Formula & Symmetry & Functional & net magnetization [Bohr magnetons per atom] \\
\hline
Ti-W-Ru compound Ti$_{16}$WRu$_{15}$ & Fm$\bar{3}$m & r2SCAN & 0.00 \\
CuIn15Te8S16 & Cm & HSEsol & 0.05 \\